{"formula": "La2Ni3IrGe4", "sg": "P4mm", "xc": "r2SCAN", "unscreened plasma energy of free electrons [eV]": 4.03, "least unscreened plasma energy over polarisations [eV]": 2.57, "lowest plasmon [eV]": 15.41, "plasmonic quality −ε1/ε2 at 633 nm": 0.23, "sunlight absorbed by an opaque piece [%]": 42, "daylight through a 10 nm film [%]": 36}
{"formula": "Hf10Ga6C", "sg": "P-31m", "xc": "r2SCAN", "elastic constant (C11) [GPa]": 266, "elastic constant (C12) [GPa]": 91.4, "elastic constant (C13) [GPa]": 72.7, "elastic constant (C33) [GPa]": 213, "elastic constant (C44) [GPa]": 82.1, "elastic constant (C15) [GPa]": 13.8}
{"formula": "ordered Ta0.5Nb0.5Mn2", "sg": "F-43m", "xc": "r2SCAN", "bulk modulus [GPa]": 110}
{"formula": "C16H12ClNOS", "sg": "P-1", "xc": "r²SCAN+rVV10", "field gradient Vzz (O) [×10²¹ V/m²]": -13.9, "field gradient's asymmetry (O)": 0.40, "quadrupole coupling size (O) [MHz]": 8.63, "highest NQR line (O) [MHz]": 2.52, "field gradient Vzz (N) [×10²¹ V/m²]": -6.76, "field gradient's asymmetry (N)": 0.48}
{"formula": "Ca2PdAu", "sg": "P21/m", "xc": "r2SCAN", "mean Bader basin volume (Ca) [Å³]": 14.7, "mean Bader basin volume (Pd) [Å³]": 32.8, "mean Bader basin volume (Au) [Å³]": 34.8}
{"formula": "BaSnV2O8", "sg": "C2/m", "xc": "r2SCAN", "bulk over shear modulus": 1.77, "longitudinal sound speed [km/s]": 4.65, "transverse sound speed [km/s]": 2.64, "mean sound speed [km/s]": 2.94, "Debye temperature [K]": 348, "minimum lattice thermal conductivity [W/(m K)]": 0.88}
{"formula": "ilmenite-type NaMgCl3", "xc": "r2SCAN", "electron effective mass [electron masses]": 0.40}
{"formula": "ordered NiTe0.5Se0.5", "sg": "R3m", "xc": "r2SCAN", "states at Fermi level with spin-orbit coupling [per eV per atom]": 0.63}
{"formula": "Tl3Ca2HgF9", "sg": "P-3m1", "xc": "r2SCAN", "volume [Å³ per atom]": 17.9}
{"formula": "CaZn6Ga2", "sg": "P4/mmm", "xc": "r2SCAN", "mean Bader charge (Ca) [e]": 1.38, "mean Bader charge (Zn) [e]": -0.06, "mean Bader charge (Ga) [e]": -0.52}
{"formula": "NiPd(BO3)2", "sg": "R-3", "xc": "r²SCAN+U shifted to the HSE06 gap", "refractive index at long wavelengths": 2.41, "electronic permittivity": 5.79, "refractive index at 589 nm": 2.61, "birefringence at long wavelengths": 0.240, "birefringence at 589 nm": 0.304, "Abbe number": 7.8}
{"formula": "BiSeAt", "sg": "P3m1", "xc": "r²SCAN+rVV10", "distance to the next valence band [eV]": 0.26}
{"formula": "CoSbTe", "sg": "Pmn2_1", "xc": "r2SCAN", "elastic constant (C11) [GPa]": 177, "elastic constant (C12) [GPa]": 74.8, "elastic constant (C13) [GPa]": 35.0, "elastic constant (C22) [GPa]": 173, "elastic constant (C23) [GPa]": 51.7, "elastic constant (C33) [GPa]": 229}
{"formula": "Ba5Ir2O9", "sg": "P321", "case": "193Ir Mössbauer spectrum", "xc": "r2SCAN", "mean isomer shift against Ir metal [mm/s]": -0.89}
{"formula": "TaVB", "sg": "Pnma", "xc": "r2SCAN", "remark": "metallic, and in good metals electrons carry most of the heat", "bulk over shear modulus": 1.53, "longitudinal sound speed [km/s]": 6.60, "transverse sound speed [km/s]": 3.90, "mean sound speed [km/s]": 4.33, "Debye temperature [K]": 563, "minimum lattice thermal conductivity [W/(m K)]": 1.5}
{"formula": "TaCuGe2", "sg": "P4/nmm", "xc": "r2SCAN", "colour CIELAB (L*)": 79, "colour CIELAB (a*)": 1, "colour CIELAB (b*)": 1, "colour CIELAB (C*)": 1}